First-principles data

[GGA-PBEsol] Cs2SrSnCl6 [P4/mmm]: formation energy = -1.90 eV per atom